First-principles data

Within r2SCAN+rVV10, an I atom (in I3Ti; bonded to Ti, and to Al and 2 Ru of the surface) of reacted TiI4 (split into I3Ti (on Al and Ru) and I (on Al and Ru)) on clean (110) surface of RuAl (adsorbate coverage of 1.00 per nm²) (remark: other products may be lower) is found to have an interatomic distance between bonded I and Ti atoms of 3.18 Å, a d(I–Al_surf) of 2.80 Å, a d(I–Ru_surf) of 2.88 Å and a z coordinate relative to the highest non-hydrogen atom of the slab without adsorbate of 2.4 Å.